{"formula": "Hf4VRuN4", "sg": "Cm", "xc": "GGA-PBEsol", "density of states N(E) averaged over approximately E_F ± 0.2 eV [states/eV per atom]": 0.459}
{"formula": "NaFeO3", "sg": "R-3", "xc": "SOGGA", "remark": "doubtful: it includes the strain energy of another functional's geometry", "E_form [eV atom⁻¹]": -1.35}
{"formula": "Cu3AgTiTe4", "sg": "I222", "case": "-2.4% biaxial strain in the (001) plane, other dimensions held", "xc": "r²SCAN", "average electron effective mass [m0]": 0.79}
{"formula": "NaAlAsH", "sg": "P6_3mc", "xc": "EV93", "theoretical E_g^dir [eV]": 2.891}
{"formula": "Ti2Cr", "sg": "I4/mmm", "case": "+1.5% biaxial strain in the (001) plane", "xc": "LDA (VWN)", "theoretical energy gap [eV]": 0.00}
{"formula": "argon", "sg": "Im-3m", "case": "at 2 GPa", "xc": "r2SCAN+D3(BJ)", "average electron effective mass [m0]": 0.50, "expt.": "Ar (solid, Fm-3m) at ambient pressure: electron mass 0.45 m_e (from Wannier series of methyl iodide impurity, impurity absorption spectra)"}
{"formula": "Ta3Ni4", "sg": "I4/mmm", "xc": "MACE-MPA-0 (machine-learned potential)", "E_form [eV atom⁻¹]": -0.26}
{"formula": "PbZn4Se5", "sg": "I-4m2", "xc": "GGA-PBEsol", "average electron effective mass [m0]": 0.40}